compound, symmetry, theory, result
BaPb3Br4F4, P4mm, DFT (r2SCAN), density of states effective mass for electrons 0.53 mₑ; effective density of states at the conduction band edge at 300 K 9.7e+18 per cm³; splitting between the lowest and second-lowest conduction bands 0.68 eV; effective mass of holes 2.5 mₑ; effective hole mass for density of states calculations 3.0 mₑ; valence band effective density of states Nv at 300 K 1.3e+20 per cm³
La6N3S4Cl, Pnma, DFT (r2SCAN), density of states effective mass for electrons 1.2 mₑ; effective density of states at the conduction band edge at 300 K 3.4e+19 per cm³; splitting between the lowest and second-lowest conduction bands 0.00 eV; effective mass of holes 4.5 mₑ; effective hole mass for density of states calculations 5.6 mₑ; valence band effective density of states Nv at 300 K 3.3e+20 per cm³
LiGa(SO4)2, C2/m, DFT (r2SCAN), density of states effective mass for electrons 0.84 mₑ; effective density of states at the conduction band edge at 300 K 1.9e+19 per cm³; splitting between the lowest and second-lowest conduction bands 2.61 eV; effective mass of holes 2.2 mₑ; effective hole mass for density of states calculations 2.3 mₑ; valence band effective density of states Nv at 300 K 8.8e+19 per cm³
KCaDyCl6, P-31c, r2SCAN+rVV10, density of states effective mass for electrons 6.4 mₑ; effective density of states at the conduction band edge at 300 K 4.1e+20 per cm³; splitting between the lowest and second-lowest conduction bands 0.00 eV; effective mass of holes 4.9 mₑ; effective hole mass for density of states calculations 11 mₑ; valence band effective density of states Nv at 300 K 9e+20 per cm³
Rb2Na2IrO4, P21/c, DFT (r2SCAN), density of states effective mass for electrons 20 mₑ; effective density of states at the conduction band edge at 300 K 2.2e+21 per cm³; energy of the next same-spin conduction band above the lowest conduction band 0.00 eV; effective hole mass for density of states calculations 19 mₑ; valence band effective density of states Nv at 300 K 2e+21 per cm³; valence-band separation Ev1 − Ev2 within the VBM spin channel 0.00 eV
RbLi4NbO5, P-1, DFT (r2SCAN), density of states effective mass for electrons 6.1 mₑ; effective density of states at the conduction band edge at 300 K 3.8e+20 per cm³; splitting between the lowest and second-lowest conduction bands 0.02 eV; effective mass of holes 3.7 mₑ; effective hole mass for density of states calculations 8.4 mₑ; valence band effective density of states Nv at 300 K 6.1e+20 per cm³
K2Tl4O7, P-31m, DFT (r2SCAN), density of states effective mass for electrons 0.21 mₑ; effective density of states at the conduction band edge at 300 K 2.4e+18 per cm³; splitting between the lowest and second-lowest conduction bands 3.01 eV; effective mass of holes 3.0 mₑ; effective hole mass for density of states calculations 7.5 mₑ; valence band effective density of states Nv at 300 K 5.1e+20 per cm³
Ag2TcF6, P42/mnm, DFT (r2SCAN), density of states effective mass for electrons 2.6 mₑ; effective density of states at the conduction band edge at 300 K 1.1e+20 per cm³; energy of the next same-spin conduction band above the lowest conduction band 0.10 eV; E_CBM(opposite spin) − E_CBM 0.29 eV; effective mass of holes 5.8 mₑ; effective hole mass for density of states calculations 6.6 mₑ